Calculated properties

Crystal; Space group; Case; Functional; Remark; Result
CaMgS2; P4/mmm; +1.2% biaxial strain in the (001) plane; HSE06; -; mean atomic volume 20.9 Å³/atom
CdIr2Sn2; P-3m1; -; HISS; -; mean atomic volume 19.0 Å³/atom
Be4SSe4Zn; I-4m2; -; DD-r²SCANH; -; theoretical smallest direct gap 3.952 eV
K3Rb3S2Se3Te; R3; +1.5% uniaxial deformation along [1-100], cell otherwise fixed; PET-OMat-S (machine-learned potential); without LO-TO splitting; highest-frequency Γ mode without LO–TO splitting 346 1/cm
CdHgSeTe3Zn2; Cm; -; HSE06; -; theoretical energy band gap 1.18 eV
HfTi3; P4/mmm; -; r²SCAN; -; "ρλ figure of merit for basal-plane transport 6.340 10⁻¹⁶ Ω m²; ρ × λ parallel to the c axis 6.375 10⁻¹⁶ Ω m²"
InSb2Zr; Amm2; -; MS-PBEl; -; "near-Fermi-level density of states (DOS, window half-width ≈ 0.2 eV) 0.311 states/eV per atom; mean Fermi velocity ⟨v_F⟩ 7.130 10⁵ m/s"
Cd4SSeTe2; P3m1; -; Stillinger-Weber (force field); -; "c44 23.64 GPa; ν (Hill average) 0.278; v_L (polycrystal) 3.799 km s⁻¹; polycrystalline shear wave velocity 2.107 km s⁻¹; Debye temperature from elastic constants 225.0 K"